PBE0@PBE run on SnS2, atomically thin sheet, under an in-plane biaxial strain of +1.5% finished: ionization potential = 7.76 eV
DFT (PBEsol) run on WSeTe, atomically thin sheet, under an in-plane biaxial strain of -2% (remark: doubtful) finished: ionization potential = 5.29 eV
DFT (r2SCAN) run on GeSe, sheet finished: ionization potential = 4.31 eV
DFT-LDA run on In2TeSe, sheet, -1.5% biaxial strain in its plane (remark: doubtful) finished: ionization potential = 5.53 eV
DFT (PBE) run on PbI2, atomically thin sheet finished: ionization potential = 6.47 eV
DFT (PBEsol) run on ZnCdP2S6, sheet, +2% biaxial strain in its plane finished: ionization potential = 6.32 eV
DFT-LDA run on MoSe2, atomically thin sheet finished: ionization potential = 5.57 eV
SCAN run on ordered In0.75Ga0.25Te0.5Se0.5, atomically thin sheet, +1% in-plane uniaxial strain perpendicular to the shortest lattice vector (remark: doubtful) finished: ionization potential = 5.82 eV
HSE06@PBE run on MoSSe, sheet, +1% biaxial strain in its plane (remark: doubtful) finished: ionization potential = 5.39 eV
DFT (PBEsol) run on InS, sheet finished: ionization potential = 6.36 eV
hybrid DFT (HSE06) run on Tl2Ga2S3Te, sheet (remark: doubtful) finished: ionization potential = 5.90 eV
DFT (r2SCAN) run on PbSe, sheet finished: ionization potential = 4.60 eV
HSE06@PBE run on PtSe2, atomically thin sheet finished: ionization potential = 6.10 eV
HSE06@PBE run on ordered GaSe0.5S0.5, atomically thin sheet, under an in-plane biaxial strain of -1% (remark: doubtful) finished: ionization potential = 6.56 eV
optB88-vdW run on ordered Hf0.5Zr0.5Si0.5Ge0.5Te4, atomically thin sheet, ε = +2% along the shortest lattice translation, zero transverse strain finished: ionization potential = 4.44 eV
hybrid DFT (HSE06) run on HfSnS2Se2, atomically thin sheet (remark: doubtful) finished: ionization potential = 6.23 eV
DFT (PBE) run on ZrSSe, atomically thin sheet finished: ionization potential = 5.68 eV
DFT-LDA run on ordered W0.5Mo0.5STe, atomically thin sheet, under an in-plane biaxial strain of +2% finished: ionization potential = 5.39 eV
DFT (PBE) run on ordered Al0.625Ga0.375Te0.5Se0.5, atomically thin sheet, under an in-plane biaxial strain of +0.8% (remark: doubtful) finished: ionization potential = 5.13 eV
DFT (r2SCAN) run on FeOCl, atomically thin sheet (remark: not the ground state; doubtful) finished: ionization potential = 7.23 eV
PBE0@PBE run on ordered Sn0.5Ge0.5S, atomically thin sheet (remark: doubtful) finished: ionization potential = 5.02 eV
DFT (PBEsol) run on SnS, sheet, +1.5% biaxial strain in its plane finished: ionization potential = 4.59 eV
DFT (r2SCAN) run on HfZrN2Br2, sheet, +6% uniaxial strain in its plane, at right angles to a shortest lattice vector, other dimensions held (remark: doubtful) finished: ionization potential = 6.64 eV
DFT (r2SCAN) run on ordered SnGePI0.5Br0.5, atomically thin sheet, under an in-plane biaxial strain of -0.75% (remark: doubtful) finished: ionization potential = 5.29 eV